DFT results

- wurtzite gallium mononitride, boron-scandium pair (BGa–ScGa), charge +1, spin 1/2, about Cs symmetry, nucleus: Ga with 4 N at 1.92 to 1.94 Å, 1.94 Å from the atom with the most spin, mean of 2 alike: PBEsol on HSE06 geometries ⁶⁹Ga nuclear quadrupole coupling eQV_zz/h 10.2 MHz, spin density integrated over the atom's Voronoi cell -0.001 electrons